Compound	Space group	Method	Excess enthalpy over a mechanical mixture of R3m HfTiNi₂Si₂ and R3m HfTiNi₂Ge₂ [meV/atom]
HfTiNi₂SiGe	Cm, no. 8	PBEsol	-0.667
Hf₂Ti₂Ni₄Si₃Ge	Cm, no. 8	PBEsol	3.035